DFT results

[HSE06-D3(BJ)//r2SCAN+rVV10] α-cristobalite SiO₂(101) with 4.9 single Si-OH groups per nm², etch step (*NH)3SiF + HF(g) + HF(g) → (*NH)2SiF2 + *NH2 + HF(g) (HF breaking the Si-N back bond, with a second HF as the proton's relay; NH in place of three of the site's O neighbours), periodic surface cell, 1.63 nm² in area (remark: not checked against measurements; a proton is already shared or passed in the adsorbed state): co-adsorption energy of both molecules before reaction (negative if bound) = -1.03 eV
[rev-vdW-DF2//r2SCAN+rVV10] β-Si₃N₄(0001) with a NH₂ coverage of 6.0 nm⁻² and a NH coverage of 6.0 nm⁻², etch step (*N)2(*NH)Si(NH2) + HF(g) + H2O(g) → (*N)(*NH)SiF(NH2) + *NH + H2O(g) (HF breaking the Si-N back bond (to *N), with H2O as the proton's relay), periodic surface cell, 1.50 nm² in area (remark: not checked against measurements): co-adsorption energy of both molecules before reaction (negative if bound) = -1.36 eV, ΔE (separated reactants → separated products) = 0.77 eV, most favorable ΔEr among the sites examined, with reactants and products both at infinite separation = -0.27 eV, reaction energy from the separated reactants to the adsorbed products, before desorption = 0.24 eV
[HSE06-D3(BJ)//r2SCAN+rVV10 with a ωB97M-V cluster correction] (2×1) Ge(100) with one hydrogen atom chemisorbed on each atom of the surface dimers, etch step (*Ge)2Ge(OH)2 + H2O(g) + H2O(g) → (*Ge)Ge(OH)3 + *GeH + H2O(g) (H2O breaking the Ge-Ge back bond, with a second H2O as the proton's relay; once the site has reacted with 1 H2O), simulation box with 1.28 nm² in-plane area (remark: not checked against measurements): co-adsorption energy of the two reactant molecules (negative if bound) = -0.99 eV, ΔE_rxn with reactants and products at infinite separation = 0.15 eV, reaction energy from separated reactants to adsorbed products = -0.12 eV, E_des of the gaseous product = 0.27 eV